CO2 (Pa-3); PBEsol+D3(BJ); calculated smallest direct gap: 6.792 eV